We ran DFT-r2SCAN on the (0001) surface of trigonal Na3InCl6 (space group P-31c) (6.2 Å film) and found that its surface energy is 0.2 J m⁻².
We ran PBEsol+SOC on Sr2PtAuAl12 (space group No. 139) and found that its density of states within about 0.4 eV of the Fermi energy is 0.249 states/eV per atom and its energy of mixing ΔE_mix (reference states: SrPtAl6 and SrAuAl6, both in space group P4/mmm) is -6.471 meV atom⁻¹.
When AgPdAu2Sn16 (space group No. 3) is calculated with DFT-PBEsol, the mean atomic volume is 25 A^3/atom.
When Sr4Pb4Si3Ge (space group No. 6) is calculated with DFT-HSE06 (remark: doubtful: it includes the strain energy of another functional's geometry), the formation enthalpy is -0.2 eV/atom.
When a (100) slab of BaFeSi3 (thickness: approx. 8 Å, indexing: ordered cell, substitution: Cu for outermost Fe) is calculated with vdW-DF-cx, the E_vac − EF is 3.1 eV.
When the (10-11) surface of Ti4Ir2Co (space group R-3m) (10.9 Å film) is calculated with DFT-PBEsol, the magnetic moment per atom is 0.0 μ_B/atom.
When NaSrGaF6 (space group P312) is calculated with DFT-HSE06, the calculated largest Eg near the Fermi energy is 8.525 eV and the calculated E_gap (HOMO-LUMO) is 8.525 eV.
We ran PET-OMAD-S (machine-learned potential) on Al2PAs (space group No. 11) and found that its mean atomic volume is 22 A^3/atom.
We ran DFT-PBEsol on Li_Mg (next to 6 Mg and 8 Zn) in Mg5PtZn4 (space group No. 123) (sublattice concentration 1/20) (remark: doubtful) and found that its density of states within about 0.4 eV of the Fermi energy is 0.274 states/eV per atom.
When Pt_Al in magnesium aluminate (space group No. 141) (sublattice concentration 1/8) is calculated with PBEsol+SOC, the total magnetic moment per cell is 0.968 μ_B, the maximum local spin moment is 0.536 μ_B and the largest orbital moment magnitude on any atom is 0.037 μ_B.
We ran DFT-HSE06 on Br_C (site 1 of 7) in 21R-silicon carbide (doped with 14.3% bromine) and found that its calculated E_gap (HOMO-LUMO) is 0.000 eV.
When Pb4GeTe5(110) (space group No. 79) (film thickness 21.3 Å) is calculated with N12, the CBM depth below vacuum is 3.2 eV.
We ran DFT (LDA) on Zn_Al (13-fold site) in Ti6Ir7Al16 (space group No. 225) (sublattice concentration 1/16) (remark: doubtful) and found that its density of states within about 0.4 eV of the Fermi energy is 0.604 states/eV per atom.
We ran WC on Sr2Ca4La(11-20) (space group No. 156) (film thickness 5.8 Å) and found that its E_vac − EF is 1.3 eV.
When a (10-10) film of Zr6PdSe2 (about 13 Å thick (on the ordered crystal's own axes)) is calculated with MS-B86bl, the E_vac − EF is 3.4 eV.
When Hf2Te3Se5 (space group Pm) is calculated with optB88-vdW, the density of states within about 0.4 eV of the Fermi energy is 0.190 states/eV per atom and the energy of mixing ΔE_mix (reference states: HfTe4 and HfSe4, both in space group P4/mcc) is 1.774 meV atom⁻¹.
When Hg substituting for Sb (next to 6 Te) in GeSb4STe6 (space group P-3m1) (1 in 16) is calculated with DFT-HSE06 (remark: doubtful: it includes the strain energy of another functional's geometry), the energy of substitution is 0.4 eV.
We ran r2SCAN+rVV10 on SrMnF6(11-20) (space group No. 166) (film thickness 7.1 Å) and found that its surface energy is 0.4 J m⁻².
We ran sX-LDA on a nanosheet of ZrPtSSe3 (space group No. 8) (1 ML) and found that its calculated smallest direct gap is 1.154 eV.
When Fe_Al in In2AlAs3 (space group No. 4) (sublattice concentration 1/4) is calculated with DFT-r2SCAN, the calculated largest Eg near the Fermi energy is 0.202 eV and the calculated E_gap (HOMO-LUMO) is 0.202 eV.
We ran SevenNet-l3i5 (machine-learned potential) on Sc4FeTe(010) (space group No. 15) (film thickness 12.1 Å) and found that its surface energy is 0.5 J m⁻².
We ran optPBE-vdW on SrRhZnIn(11-20) (space group No. 160) (film thickness 6.6 Å) and found that its calculated energy band gap is 0.0 eV.
When La3As2S(010) (space group No. 71) (film thickness 9.0 Å) is calculated with DFT-r2SCAN, the average nearest-neighbor distance ⟨dNN⟩ is 2.983 Å, the slab thickness between the outermost nuclei is 6.200 Å and the min. internuclear distance is 2.933 Å.
We ran HSEsol on In_Ga (site 2 of 2) in TaRh5Ga4 (space group No. 123) (sublattice concentration 1/16) and found that its density of states within about 0.4 eV of the Fermi energy is 0.282 states/eV per atom.
When Zr2Ti2CrN5(110) (space group No. 107) (film thickness 6.6 Å) is calculated with DFT-PBEsol (remark: not the ground state), the magnetic moment per atom is 0.3 μ_B/atom.
We ran DFT-PBEsol on Sc6CN2 (space group C2/m) and found that its formation enthalpy is -1.1 eV/atom.
When LaCoSb2 (space group No. 129) is calculated with HISS, the calculated energy band gap is 0.0 eV.
When Sn_As in K2CaMgAs2 (space group No. 115) (sublattice concentration 1/8) is calculated with MS0 (remark: doubtful: it includes the strain energy of another functional's geometry), the energy of substitution is 2.2 eV.
We ran PBEsol+DMFT on MnFe4Al3(110) (space group No. 123) (film thickness 6.0 Å) and found that its calculated energy band gap is 0.0 eV.
We ran DFT-r2SCAN on Sc2ZrZn (space group No. 123) and found that its density of states within about 0.2 eV of the Fermi energy is 0.986 states/eV per atom.
We ran r2SCAN+SOC on MgLa2Zn (space group No. 123) and found that its density of states within about 0.2 eV of the Fermi energy is 0.884 states/eV per atom and its average electron speed at the Fermi level is 3.162 10⁵ m/s.
We ran DFT (LDA) on lanthanum diantimonide(100) (space group No. 129) (film thickness 13.6 Å) and found that its E_vac − EF is 3.2 eV.